Computed values

Calculations on an O atom (bonded to 4 In at 2.07 to 2.33 Å) in amorphous In-Ga-Zn oxide (In:Ga:Zn = 3:1:1) (defect-free, quenched sample 1) with r2SCAN with semicore states (remark: such values missed their lab check; a learned potential made the glass) yield a nuclear quadrupole coupling constant C_Q of ¹⁷O of -1.79 MHz.
With LAK on r2SCAN geometries, we obtain for an O atom (bonded to 2 In and 2 Zn at 2.00 to 2.21 Å) in amorphous In-Ga-Zn oxide (In:Ga:Zn = 4:2:3) (defect-free, quenched sample 1) (remark: such values missed their lab check; a learned potential made the glass) a nuclear quadrupole coupling constant C_Q of ¹⁷O of 2.62 MHz.
With LAK on r2SCAN geometries, we obtain for an O atom (bonded to 3 In and 1 Ga at 1.88 to 2.54 Å) in InGaZnO4 with an amorphous structure (quenched structure 2, no defects) (remark: such values missed their lab check; a learned potential made the glass) a nuclear quadrupole coupling constant C_Q of ¹⁷O of 3.43 MHz.
With LAK on r2SCAN geometries, we obtain for an O atom (bonded to 2 In and 2 Zn; 2.94 Å from the defect) at an O vacancy holding two H (charge +2; as one H on metal and a hydroxyl; the missing O was bonded to 2 In and 2 Zn; nearest metals Zn at 1.9 Å, In at 2.2 Å, In at 2.2 Å, Zn at 2.6 Å and Zn at 3.5 Å) in amorphous In-Ga-Zn oxide (In:Ga:Zn = 2:1:1) (remark: such values missed their lab check; a learned potential made the glass) a nuclear quadrupole coupling constant C_Q of ¹⁷O of -2.10 MHz.